Calculated properties

When ScAlGe (space group Cmcm) is calculated with r²SCAN, the intraband plasma frequency is 3.99 eV, the Fermi-surface rms average of vF is 5.85 ×10⁵ m/s, the λ × ρ0 is 20.0 ×10⁻¹⁶ Ω m², the smallest intraband plasma frequency is 3.42 eV, the ωp,max is 4.46 eV and the product of resistivity and electron mean free path along the most favourable axis is 14.8 ×10⁻¹⁶ Ω m².

When KPbCuCl6 (space group C2) is calculated with r2SCAN+rVV10 shifted to the HSE06 gap, the long-wavelength index of refraction is 2.13, the high-frequency relative permittivity is 4.53, the refractive index at 589 nm is 2.28, the long-wavelength birefringence is 0.394, the birefringence value (Δn) at λ = 589 nm is 0.420 and the absorption threshold for vertical transitions at α = 1 μm⁻¹ is 1.01 eV.